transition-state theory on optB88-vdW//r2SCAN+rVV10 gives the reaction O-[C8H11O2Si]* + HfCl4 → O-HfCl3* + [C8H11O2Si]Cl at a full inhibitor layer of trimethoxy(phenyl)silane (bound by SiPh(OMe)3 + H* → SiC8H11O2* + CH4O; 2.1 per nm²), less one molecule per cell, on a-SiO2 (4.1 OH/nm²) (at a gas pressure of 10 Pa, in a 1.45 nm² simulation cell) (remark: not checked against measurements; one patch of a glass that a learned potential made; the reference layer relaxed to a lower form; the slab has a lower form; with estimated vibrations) a log10 of the net rate per site in s⁻¹ at 150 °C, ignoring competing reactions of -14.9, a log10 of the net rate per site in s⁻¹ at 250 °C, ignoring competing reactions of -9.7 and a log10 of the net rate per site in s⁻¹ at 350 °C, ignoring competing reactions of -7.7.